DFT results

amorphous Al2O3 with 7.2 F per nm², surface Al atom (bonded to F and 4 O, and to S of the adsorbate; 1.8 Å below the adsorbate-free surface's top heavy atom) beside intact adsorbed H2S, coverage 0.90 per nm² by HSE06 ΔSCF on r2SCAN+rVV10 geometries (remark: its lab check passed, but had no case like this; one small patch, and a learned potential made the glass; the surface is metastable, as it has a lower form; a bond of the surface opens) => EB(Al 2p3/2) − EB(substrate Al 2p3/2) 0.54 eV
clean NiAl(110) surface, surface Al atom (bonded to 6 Ni and 3 Al, and to Cl of the adsorbate; 0.1 Å above the adsorbate-free surface's top heavy atom; one of 4 alike) beside intact adsorbed HfCl4, surface coverage 1.08 nm⁻² by RPBE ΔSCF on r2SCAN+rVV10 geometries (remark: its lab check passed, but had no case like this) => EB(Al 2p3/2) − EB(substrate Al 2p3/2) 0.33 eV
clean RuAl(110) surface, surface Al atom (bonded to 6 Ru and 4 Al, and to Mg of the adsorbate; 0.1 Å below the adsorbate-free surface's top heavy atom) beside reacted MgCp2 (split into C5H5Mg (on Al and Ru) and C5H5 (on Ru)), surface coverage 1.00 nm⁻² by RPBE ΔSCF on r2SCAN+rVV10 geometries (remark: its lab check passed, but had no case like this; other products may be lower) => EB(Al 2p3/2) − EB(substrate Al 2p3/2) 0.07 eV
clean AlN(10-10) surface, surface Al atom (bonded to 3 N, and to Br of the adsorbate; 0.1 Å above the adsorbate-free surface's top heavy atom) beside reacted HBr (split into Br (on Al) and H (on N)), surface coverage 1.08 nm⁻² by PBEsol ΔSCF on r2SCAN+rVV10 geometries (remark: its lab check passed, but had no case like this; other products may be lower) => EB(Al 2p3/2) − EB(substrate Al 2p3/2) 0.73 eV